Simulation summary

crystal & space group & theory & gain of a spin spiral over the lowest collinear order, by the generalised Bloch theorem [meV per magnetic atom] \\
\hline
LuMnO3 & Pnma & LDA+U, by the generalised Bloch theorem & 0.0 \\